Crystal; Case; Method; Remark; I 3d5/2 core-level shift (CLS) from the line of I bound to Si in gas-phase SiH₂I₂ [eV]; ΔBE_initial(I 3d5/2) vs. I bonded to Si in SiH₂I₂(g) [eV]; Final-state contribution to the I 3d5/2 core-level shift relative to I bonded to Si in gas-phase SiH₂I₂ [eV]
fluorinated wurtzite ZnO(10-10), with 11.9 F per nm²; I atom (bonded to 2 Zn of the surface) of reacted SiH2I2 (split into FH2ISi (with F from the slab, with no bond to the surface) and I (on Zn)), coverage 0.75 per nm²; r2SCAN ΔSCF on r2SCAN+rVV10 geometries; "not checked against measurements; the surface is metastable, as it has a lower form; other products may be lower"; -0.09; 1.30; -1.39